crystal; space group; theory; ρλ along the worst axis [×10⁻¹⁶ Ω m²]
AlZrY2; #44; r2SCAN; 28.6
Rh3Sc3Ge2As; #189; r2SCAN; 66.9